{"compound": "AgAs2", "space_group": "No. 14", "system": "(001) face, 15.4 Å slab", "method": "vdW-DF-cx", "ionization energy [eV]": 4.88}
{"compound": "In3GaP2Sb2", "space_group": "No. 160", "system": "(11-20) face, 4.3 Å slab", "method": "DFT (r2SCAN)", "ionization energy [eV]": 5.32}
{"compound": "Cu2HgGeS3Te", "space_group": "No. 8", "system": "(010) face, 11.9 Å slab", "method": "HISS+SOC", "ionization energy [eV]": 6.43}
{"compound": "CsO3Br", "space_group": "No. 160", "system": "(11-20) face, 12.9 Å slab", "method": "hybrid DFT (HSE06)", "ionization energy [eV]": 7.37}
{"compound": "BiSeBr", "system": "neutral Se vacancy in a sheet, 36-atom cell", "method": "DFT-PBEsol", "remark": "doubtful", "ionization energy [eV]": 5.80}
{"compound": "pyrite-type SiN2", "system": "(001) face, 4.4 Å slab", "method": "HSEsol", "ionization energy [eV]": 6.59}
{"compound": "K2CdSnS4", "space_group": "No. 121", "system": "(001) face, 10.1 Å slab", "method": "DFT (r2SCAN)", "ionization energy [eV]": 5.97}
{"compound": "Sc4BBrCl4", "space_group": "C2/m", "system": "(010) surface, 3.6 Å film", "method": "vdW-DF3-opt2", "ionization energy [eV]": 3.34}